According to ωB97X-D3(BJ), the reactant adduct in the vapor-phase ligand-exchange step Nb(CH₃)₃Cl₂ + BH₃ → NbH(CH₃)₃Cl + BH₂Cl (spin multiplicity 1) has a C-B Mayer bond order (extra bond between the reactants) of 1.02 and a sum of Hirshfeld charges on the atoms of the first reactant of 0.15 e.